r2SCAN run on α-bismuth orthoniobate finished: mass density = 7.23 g/cc, signed distance to the hull of all other phases (positive above) = -37 meV atom⁻¹, cohesive energy (E_coh) = 5.63 eV per atom [measured: BiNbO4 (phase not stated): density = 7.297 g/cm³ (from XRD lattice parameters)]
HSE06 run on tetragonal Ag16Al7AsB8O32 (I-4) finished: mass density = 6.03 g/cc, signed distance to the hull of all other phases (positive above) = 136 meV atom⁻¹
r2SCAN+U run on monoclinic CoO5RuSr (C2/c) finished: mass density = 5.29 g/cc, signed distance to the hull of all other phases (positive above) = 37 meV atom⁻¹
B3LYP run on Ca7CuZn24O32 (P1) finished: mass density = 4.71 g/cc, signed distance to the hull of all other phases (positive above) = 74 meV atom⁻¹
r2SCAN+rVV10 run on trigonal ILaNi (P-3m1) finished: mass density = 6.12 g/cc, signed distance to the hull of all other phases (positive above) = 31 meV atom⁻¹, cohesive energy (E_coh) = 4.49 eV per atom
r2SCAN run on CaNi3 (R-3m) finished: mass density = 6.33 g/cc, signed distance to the hull of all other phases (positive above) = -4 meV atom⁻¹, cohesive energy (E_coh) = 4.13 eV per atom, total DOS at the Fermi energy = 0.69 per eV per atom
r2SCAN run on orthorhombic Si5Y3 (Fdd2) finished: mass density = 4.19 g/cc, signed distance to the hull of all other phases (positive above) = 7 meV atom⁻¹, cohesive energy (E_coh) = 5.18 eV per atom, total DOS at the Fermi energy = 0.39 per eV per atom
r2SCAN run on monoclinic CuScSe2 (C2/m) finished: mass density = 5.33 g/cc, signed distance to the hull of all other phases (positive above) = -3 meV atom⁻¹, cohesive energy (E_coh) = 4.54 eV per atom [measured: CuScSe2 (trigonal, P-3): density = 5.39 g/cm³ (X-ray)]
r2SCAN run on triclinic O12Y4Zr3 (P-1) finished: mass density = 5.41 g/cc, signed distance to the hull of all other phases (positive above) = -13 meV atom⁻¹, cohesive energy (E_coh) = 7.40 eV per atom
r2SCAN run on orthorhombic AgAlMg2S4 (Pmn21) finished: mass density = 2.94 g/cc, signed distance to the hull of all other phases (positive above) = 7 meV atom⁻¹, cohesive energy (E_coh) = 4.00 eV per atom
PBEsol run on orthorhombic Si3Ti2 (Fmmm) finished: mass density = 4.15 g/cc, signed distance to the hull of all other phases (positive above) = 98 meV atom⁻¹, total DOS at the Fermi energy = 0.22 per eV per atom
rev-vdW-DF2 run on rhombohedral SbScSe3 (R3m) finished: mass density = 5.27 g/cc, signed distance to the hull of all other phases (positive above) = 28 meV atom⁻¹